Computed values

| Compound | Space group | Functional | Shear modulus (Hill average) [GPa] | Young's modulus (Hill average) [GPa] | Poisson's ratio (Hill average) | Longitudinal speed of sound in a polycrystal [km/s] | Transverse speed of sound in a polycrystal [km/s] | Elastic Debye temperature [K] |
|---|---|---|---|---|---|---|---|---|
| TiTa2NbO8 | Pmmm, orthorhombic | PET-OMat-S (machine-learned potential) | 104.1 | 269.3 | 0.294 | 6.958 | 3.760 | 547.9 |
| RbScHf2O6 | Amm2, orthorhombic | MACE-MPA-0+D3(BJ) (machine-learned potential) | 70.53 | 180.8 | 0.282 | 5.790 | 3.191 | 439.4 |